DFT results

| compound | symmetry | method | result |
|---|---|---|---|
| Ni2IrS4 | Imma | HSE | maximum absolute local magnetic moment on Ni (atomic-sphere integration) 1.34 μ_B; maximum absolute local magnetic moment on Ir (atomic-sphere integration) 0.17 μ_B; maximum absolute local magnetic moment on S (atomic-sphere integration) 0.12 μ_B |
| monoclinic Ra2UF8 | C2/m, No. 12 | HSE | maximum absolute local magnetic moment on U (atomic-sphere integration) 1.67 μ_B |
| monoclinic Na2CeCu2Te4 | C2/m, No. 12 | HSE | maximum absolute local magnetic moment on Ce (atomic-sphere integration) 0.92 μ_B |
| Cs4Fe3F10 | Cmce | HSE | maximum absolute local magnetic moment on Fe (atomic-sphere integration) 3.47 μ_B |
| tetragonal CuFeAlO4 | P4122, No. 91 | HSE | maximum absolute local magnetic moment on Fe (atomic-sphere integration) 4.03 μ_B; maximum absolute local magnetic moment on Cu (atomic-sphere integration) 0.76 μ_B; maximum absolute local magnetic moment on O (atomic-sphere integration) 0.17 μ_B |
| LiAc2IrO6 | R-3 | HSE | maximum absolute local magnetic moment on Ir (atomic-sphere integration) 0.92 μ_B; maximum absolute local magnetic moment on O (atomic-sphere integration) 0.11 μ_B |
| monoclinic Ba2CeNbO6 | C2/m, No. 12 | HSE | maximum absolute local magnetic moment on Ce (atomic-sphere integration) 0.93 μ_B |
| monoclinic Ba4YU3O12 | C2/m, No. 12 | HSE | maximum absolute local magnetic moment on U (atomic-sphere integration) 1.62 μ_B |
| rhombohedral Cs2ScV3F12 | R-3m, No. 166 | HSE | maximum absolute local magnetic moment on V (atomic-sphere integration) 2.03 μ_B |
| orthorhombic CrPuO3 | Pnma, No. 62 | HSE | maximum absolute local magnetic moment on Pu (atomic-sphere integration) 4.43 μ_B; maximum absolute local magnetic moment on Cr (atomic-sphere integration) 2.41 μ_B |
| triclinic C10H10CuN2O6P2 | P-1, No. 2 | HSE | maximum absolute local magnetic moment on Cu (atomic-sphere integration) 0.75 μ_B |
| Tl2TiCl5 | Pmmm | HSE | maximum absolute local magnetic moment on Ti (atomic-sphere integration) 0.81 μ_B |